Crystal; Space group; System; Functional; Remark; Result
4H-SiC; P63mc; Al on Si's site next to Si on C's site, on the quasi-cubic site of C and the quasi-cubic site of Si, net spin 1 μB at charge 0 and 0 μB at charge -1; r2SCAN; "the pair isn't bound at some charges; such barriers missed their lab check, and real ones can be far lower"; "classical e⁻ capture barrier (CCD curve crossing, q_initial = 0) 0.71 eV; Marcus barrier for electron capture in charge state 0 0.77 eV; Marcus activation energy for hole capture by the defect in charge state -1 0.32 eV"
bare Ru(0001) slab; -; "surface Ru atom (bonded to 9 Ru, and to C of the adsorbate; level with the adsorbate-free surface's top heavy atom; one of 2 alike) beside intact adsorbed CoCp2, adsorbed at an areal density of 0.99/nm²"; r2SCAN+rVV10; may be in another magnetic state; "length of the shortest ruthenium–ruthenium bond 2.58 angstrom; longest Ru-Ru bond distance 2.75 angstrom; distance from surface Ru to the bonded C atom of the adsorbate 2.26 angstrom"